Calculated properties

At the r²SCAN+rVV10+SOC level, the (101) facet of PtRu2Ti3 (P4/mmm, No. 123) (d_slab = 5.9 Å) shows a WF of 3.87 eV. At the r2SCAN level, a neutral vacant Pd site (Va_Pd) (7-fold site) in Pd2Te3 (P-3m1, No. 164) (30-site supercell) shows a DOS near EF (about ±0.4 eV) of 0.510 states/eV per atom. According to r2SCAN, a (100) film of Ca6GaAl (about 13 Å thick ({110} on the underlying tetragonal axes)) has a DOS near EF (about ±0.2 eV) of 0.749 states/eV per atom. At the r2SCAN level, a film, in (100) orientation, of Ca2CuFeO3S (thickness ≈ 8 Å) (remark: doubtful: the cell isn't fully relaxed) shows a WF of 3.73 eV.